First-principles data

formula	symmetry	theory	result	experiment
BaIn2Sb2	R3m	r2SCAN+rVV10	volumetric mass density 5.69 g cm⁻³; energy relative to competing phases 22 meV atom⁻¹; cohesion energy 3.26 eV atom⁻¹; DOS at the Fermi level 0.01 per eV per atom	-
tetragonal CsAgBrCl	P4/nmm	r2SCAN+rVV10	magnetic moment per atom 0.00 μB per atom	-
Zr5Ge3	P63/mcm	isotropic Eliashberg theory in r2SCAN	isotropic Eliashberg Tc (r2SCAN) 0.0 K	-
monoclinic NaNO3	P2/c	DFT (r2SCAN)	formation enthalpy -0.99 eV atom⁻¹	NaNO3 (R-3c): formation enthalpy -466.68 kJ/mol, or -0.96736 eV/atom (298 K)